ωB97X-D3(BJ) run on gaseous NiCl2(py)⁻, doublet, anion of: dichloro(pyridine)nickel finished: Ni-Cl distance (center to ligand) = 2.257 Å, Ni-N distance = 2.029 Å, Cl-Ni-Cl angle = 154 degrees, Cl-Ni-N angle = 103 degrees
transition-state theory on r²SCAN+rVV10 run on otherwise H-saturated Si(001)(2×1), reaction SiH3CH3(g) → SiH2CH3* + H* (dissociative adsorption; SiH2CH3 goes to the Ge atom and H to the Si atom) at the two atoms of one dimer (bare Si and bare Ge), 2.36 nm² cell (remark: this method missed its lab check on barriers) finished: log10 of the rate constant of crossing the barrier in s⁻¹ (from the adsorbed state, 800 °C) = 10.5, log10 of the rate constant of crossing the barrier in s⁻¹ (from the adsorbed state, 1000 °C) = 10.7
HSE06 on r²SCAN geometries run on amorphous InGaZnO4, Zn atom (bonded to 4 O; 3.60 Å from the defect) at an O vacancy holding one H (charge -1; as H on metal; the missing O was bonded to 2 Ga and 1 Zn; nearest metals Zn at 1.6 Å, Ga at 1.8 Å, Ga at 1.9 Å, Zn at 3.2 Å and In at 3.3 Å) (remark: such values missed their lab check; a learned potential made the glass; it may ionize in a larger cell; metals trap two of the electrons, and in HSE06 such forms are almost never as stable as charge +1) finished: quadrupole coupling C_Q of ⁶⁷Zn = 26.8 MHz
BEEF-vdW on rescaled rev-vdW-DF2 geometries run on O in place of one Si atom 1.9 Å below the Co/Si-terminated CoSi2(110) surface, O relaxes off the site (remark: the same calculation in rev-vdW-DF2 missed its lab check on pure metals; metastable, as the impurity lies lower away from the site) finished: substitution energy (O taken from gaseous H2O minus H2, Si returned to solid Si) = 2.29 eV, segregation energy (from the like site 3.8 Å deep, negative if this site is favored) = -0.53 eV